First-principles data

POFCl2 (space group P21/c), at 4 GPa by rVV10 -> atomic volume 17 Å^3/atom
RaTiO₃ (space group Pm-3m, no. 221) by OFR2 -> atomic volume 13 Å^3/atom